First-principles data

| formula | case | method | remark | result |
|---|---|---|---|---|
| a-InGaZnO₄ at a low density of 4.75 g/cm³ | random O atom, defect-free | LAK with a full core hole on r²SCAN geometries | such values missed their lab check; a learned potential made the glass | 1σ spread of the O K-edge absorption centroid over 32 sites 0.18 eV; O K-edge XAS centroid (528–548 eV, 1 eV broadening, calibrated to the measured ZnO peak), averaged over the 4 sites bonded to 2 Ga and 1 Zn 538.49 eV; O K-edge XAS centroid (528–548 eV, 1 eV broadening, calibrated to the measured ZnO peak), averaged over the 5 sites bonded to 2 In and 1 Ga 538.48 eV; O K-edge XAS centroid (528–548 eV, 1 eV broadening, calibrated to the measured ZnO peak), averaged over the 4 sites bonded to 1 In and 2 Ga 538.52 eV; normalized first moment of the O K-edge absorption spectrum over 528–548 eV (1 eV broadening, calibrated to the measured ZnO peak, 8-site average for O bound to 1 In, 1 Ga and 1 Zn) 538.54 eV; O K-edge XAS centroid (528–548 eV, 1 eV broadening, calibrated to the measured ZnO peak), averaged over the 3 sites bonded to 1 In and 2 Zn 538.40 eV |
| amorphous 4:1:1 indium-gallium-zinc oxide | random O atom, defect-free | r²SCAN with a full core hole | such values missed their lab check; a learned potential made the glass | 1σ spread of the O K-edge absorption centroid over 32 sites 0.26 eV; O K-edge XAS centroid (528–548 eV, 1 eV broadening, calibrated to the measured ZnO peak), averaged over the 7 sites bonded to 2 In and 1 Ga 538.41 eV; normalized first moment of the O K-edge absorption spectrum over 528–548 eV (1 eV broadening, calibrated to the measured ZnO peak, 3-site average for O bound to 2 In, 1 Ga and 1 Zn) 538.14 eV; site-averaged O K-edge XANES centroid for O coordinated by 3 In (3 sites, range 528–548 eV, broadening 1 eV, aligned to the experimental ZnO peak) 538.33 eV; O K-edge XAS centroid (528–548 eV, 1 eV broadening, calibrated to the measured ZnO peak), averaged over the 8 sites bonded to 3 In and 1 Zn 538.27 eV; site-averaged O K-edge XANES centroid for O coordinated by 4 In (3 sites, range 528–548 eV, broadening 1 eV, aligned to the experimental ZnO peak) 538.12 eV |
| amorphous In-Ga oxide (In:Ga = 1:1) | random O atom, defect-free | r²SCAN with half a core hole | such values missed their lab check; a learned potential made the glass | 1σ spread of the O K-edge absorption centroid over 32 sites 0.35 eV; O K-edge XAS centroid (528–548 eV, 1 eV broadening, calibrated to the measured ZnO peak), averaged over the 7 sites bonded to 2 In and 1 Ga 538.84 eV; O K-edge XAS centroid (528–548 eV, 1 eV broadening, calibrated to the measured ZnO peak), averaged over the 6 sites bonded to 2 In and 2 Ga 539.00 eV; site-averaged O K-edge XANES centroid for O coordinated by 3 In (3 sites, range 528–548 eV, broadening 1 eV, aligned to the experimental ZnO peak) 538.37 eV; O K-edge XAS centroid (528–548 eV, 1 eV broadening, calibrated to the measured ZnO peak), averaged over the 5 sites bonded to 3 In and 1 Ga 538.60 eV; O K-edge XAS centroid (528–548 eV, 1 eV broadening, calibrated to the measured ZnO peak), averaged over the 8 sites bonded to 1 In and 2 Ga 539.16 eV |
| amorphous 1:3:6 indium-gallium-zinc oxide | random O atom, defect-free | r²SCAN with half a core hole | such values missed their lab check; a learned potential made the glass | 1σ spread of the O K-edge absorption centroid over 32 sites 0.20 eV; O K-edge XAS centroid (528–548 eV, 1 eV broadening, calibrated to the measured ZnO peak), averaged over the 4 sites bonded to 2 Ga and 1 Zn 539.06 eV; O K-edge XAS centroid (528–548 eV, 1 eV broadening, calibrated to the measured ZnO peak), averaged over the 3 sites bonded to 1 Ga and 2 Zn 539.08 eV; O K-edge XAS centroid (528–548 eV, 1 eV broadening, calibrated to the measured ZnO peak), averaged over the 5 sites bonded to 1 Ga and 3 Zn 539.02 eV; normalized first moment of the O K-edge absorption spectrum over 528–548 eV (1 eV broadening, calibrated to the measured ZnO peak, 6-site average for O bound to 1 In, 1 Ga and 2 Zn) 538.85 eV; O K-edge XAS centroid (528–548 eV, 1 eV broadening, calibrated to the measured ZnO peak), averaged over the 3 sites bonded to 1 In and 3 Zn 539.03 eV |
| amorphous In-Ga-Zn oxide (In:Ga:Zn = 4:2:3) | random O atom, defect-free | r²SCAN with a full core hole | such values missed their lab check; a learned potential made the glass | 1σ spread of the O K-edge absorption centroid over 32 sites 0.25 eV; normalized first moment of the O K-edge absorption spectrum over 528–548 eV (1 eV broadening, calibrated to the measured ZnO peak, 3-site average for O bound to 2 In, 1 Ga and 1 Zn) 538.58 eV; O K-edge XAS centroid (528–548 eV, 1 eV broadening, calibrated to the measured ZnO peak), averaged over the 3 sites bonded to 2 In and 1 Zn 538.40 eV; O K-edge XAS centroid (528–548 eV, 1 eV broadening, calibrated to the measured ZnO peak), averaged over the 3 sites bonded to 3 In and 1 Zn 538.39 eV; O K-edge XAS centroid (528–548 eV, 1 eV broadening, calibrated to the measured ZnO peak), averaged over the 4 sites bonded to 1 In and 2 Ga 538.63 eV; normalized first moment of the O K-edge absorption spectrum over 528–548 eV (1 eV broadening, calibrated to the measured ZnO peak, 6-site average for O bound to 1 In, 1 Ga and 1 Zn) 538.53 eV |